atomic Cl adsorbed on Co/Si-terminated CoSi(100) precovered with 1.3 iPr-amd per nm², 1.56 nm² cell, iPr-amd: N,N'-diisopropylacetamidinate
functional: rev-vdW-DF2
remark: this method missed its lab check on clean surfaces; the clean surface's cell may differ in width
weakening of adsorption relative to the clean surface (positive if weaker): -0.10 eV

HCOOH on CH2CHCH2/Rh(111) at a precoverage of 3.0 CH2CHCH2/nm², A = 1.01 nm²
functional: r2SCAN+rVV10//rev-vdW-DF2
remark: the same calculation in rev-vdW-DF2 missed its lab check on clean surfaces; an adsorbed state may be short-lived; the slab's lower magnetic state isn't used
weakening of adsorption relative to the clean surface (positive if weaker): 0.11 eV

SiH3 adsorbed on Ru(10-15) precovered with 5.9 Si per nm², 1.35 nm² cell
functional: r2SCAN+rVV10//rev-vdW-DF2
remark: the same calculation in rev-vdW-DF2 missed its lab check on clean surfaces; an adsorbed state may be short-lived
weakening of adsorption relative to the clean surface (positive if weaker): 0.00 eV

Ir(EtCp)(cod) adsorbed on Ir(211) precovered with 7.7 O per nm², 1.82 nm² cell, cod: 1,5-cyclooctadiene
functional: optB88-vdW//rev-vdW-DF2
remark: the same calculation in rev-vdW-DF2 missed its lab check on clean surfaces; an adsorbate's ring lies on the surface, and has nearly left its metal; it binds differently on the clean surface
weakening of adsorption relative to the clean surface (positive if weaker): 1.55 eV

NH3 on C6H6/Mo(321) at a precoverage of 1.2 C6H6/nm², A = 1.67 nm²
functional: r2SCAN+rVV10//rev-vdW-DF2
remark: the same calculation in rev-vdW-DF2 missed its lab check on clean surfaces; the clean surface's cell may differ in width
weakening of adsorption relative to the clean surface (positive if weaker): 0.14 eV

adsorbed SiH3SiH2 on Me-amd-precovered (1.9 nm⁻²) Ni/Si-terminated NiSi(111), 1.54 nm² cell, Me-amd: N,N'-dimethylacetamidinate
functional: RPBE//rev-vdW-DF2
remark: the same calculation in rev-vdW-DF2 missed its lab check on clean surfaces; the layer rearranges into a higher form than its reference, and a lower one may exist; the search may have missed a lower arrangement of the layer; the clean surface's cell may differ in width
weakening of adsorption relative to the clean surface (positive if weaker): -0.15 eV